Simulation summary

At the DFT (r2SCAN) level, α-molybdenum digermanide shows a reflectance at a wavelength of 450 nm of 50 %, a reflectance at a wavelength of 550 nm of 49 %, a reflectance at a wavelength of 633 nm of 46 % and a reflectance at a wavelength of 650 nm of 46 %.
According to r²SCAN+rVV10, Ag1 Hg1 I1 S1 (Pmma) has an occupation n_4d per Ag atom of 9.9, an occupied Ag 4d band center relative to the valence band maximum of -2.76 eV, an occupation n_5d per Hg atom of 9.9, an occupied Hg 5d band center relative to the valence band maximum of -6.49 eV, an occupation n_3p per S atom of 4.8 and an occupied S 3p band center relative to the valence band maximum of -2.95 eV.